Computed values

Formula, Symmetry, Method, Remark, Bulk over shear modulus, Longitudinal sound speed [km/s], Transverse sound speed [km/s], Mean sound speed [km/s], Debye temperature [K], Minimum lattice thermal conductivity [W/(m K)]
TiNbZnSn, "Pmmm, #47", DFT (r2SCAN), "metallic, and in good metals electrons carry most of the heat", 2.01, 5.35, 2.93, 3.26, 376, 0.93
Bi2CuMnSe5, "Cmc2_1, #36", r²SCAN+rVV10, "metallic, and in good metals electrons carry most of the heat", 1.88, 2.55, 1.42, 1.58, 164, 0.36
Sc3Ni3Zn, "Cmcm, #63", DFT (r2SCAN), "metallic, and in good metals electrons carry most of the heat", 3.01, 5.37, 2.58, 2.90, 343, 0.92
MgZn2Te3, "Cc, #9", r²SCAN+rVV10, -, 2.39, 3.83, 1.99, 2.22, 214, 0.45
Rb2MnF5, "P4/mmm, #123", r²SCAN+U, -, 1.84, 3.47, 1.95, 2.17, 243, 0.58
Ta2CSe2, "R-3m, #166", r²SCAN+rVV10, "metallic, and in good metals electrons carry most of the heat", 1.71, 3.47, 1.99, 2.21, 254, 0.62
ScMnGa, "Imma, #74", DFT (r2SCAN), "metallic, and in good metals electrons carry most of the heat", 1.34, 5.49, 3.36, 3.71, 429, 1.0
La2Ni2Ag, "Cmmm, #65", DFT (r2SCAN), "metallic, and in good metals electrons carry most of the heat", 3.62, 3.40, 1.53, 1.72, 183, 0.46
AuTe2Cl, "Cmcm, #63", r²SCAN+rVV10, "metallic, and in good metals electrons carry most of the heat", 2.25, 3.04, 1.60, 1.79, 179, 0.39
BaLaAu3, "Cmcm, #63", DFT (r2SCAN), "metallic, and in good metals electrons carry most of the heat", 2.88, 2.86, 1.39, 1.57, 153, 0.34
C34H20F4O2, "P-1, #2", r²SCAN+rVV10, -, 2.66, 3.69, 1.85, 2.07, 290, 0.91
LaCu3S3, "P-31m, #162", DFT (r2SCAN), -, 2.48, 4.82, 2.47, 2.76, 310, 0.77
SrSF, "C2/m, #12", DFT (r2SCAN), -, 1.79, 4.78, 2.70, 3.01, 332, 0.78
ScMgTi, "P4/nmm, #129", DFT (r2SCAN), "metallic, and in good metals electrons carry most of the heat", 2.13, 5.55, 2.98, 3.33, 357, 0.83
K2CuH2F8, "P2_1/c, #14", DFT (r2SCAN), -, 1.67, 3.48, 2.01, 2.23, 280, 0.74
Co6Ga5Ge, "Cmmm, #65", DFT (r2SCAN), "metallic, and in good metals electrons carry most of the heat", 2.15, 5.74, 3.08, 3.44, 451, 1.3
C11H9F2NO2, P-1, r²SCAN+rVV10, -, 2.14, 3.65, 1.96, 2.19, 310, 0.95
cobalt(III) phosphate, "Pna2_1, #33", r²SCAN+U, -, 0.57, 2.58, 1.87, 2.02, 237, 0.55
Ca4Ag3F12, Im-3, DFT (r2SCAN), "metallic, and in good metals electrons carry most of the heat", 3.31, 5.05, 2.34, 2.64, 311, 0.85
BaBSe3, "P2_1/c, #14", r²SCAN+rVV10, -, 2.38, 3.10, 1.61, 1.80, 179, 0.39
ZnBeTe2, "Pmc2_1, #26", r²SCAN+rVV10, -, 1.74, 4.26, 2.43, 2.70, 274, 0.59
Ca3CoScO6, "R-3c, #167", r²SCAN+U, -, 1.65, 7.83, 4.53, 5.03, 663, 1.8
CuAgIn4, "I4/mcm, #140", DFT (r2SCAN), "metallic, and in good metals electrons carry most of the heat", 2.91, 3.44, 1.67, 1.88, 202, 0.49
Ca2VPt3Si4, "P-4m2, #115", DFT (r2SCAN), "metallic, and in good metals electrons carry most of the heat", 2.70, 4.93, 2.45, 2.75, 316, 0.81